With the study of a defect (r2SCAN, against HSE06's band edges), we obtain for H<sub>i</sub> in monoclinic Cu<sub>3</sub>PO<sub>4</sub> [C2/c] a formation energy of the defect with the Fermi level at mid-gap, under growth conditions that favour it of 1.16 eV.
Calculations on interstitial H in BaHgO2 [R-3m] with the study of a defect (r2SCAN+rVV10, against HSE06's band edges) yield a formation energy of the defect with the Fermi level at mid-gap, under growth conditions that favour it of 1.26 eV.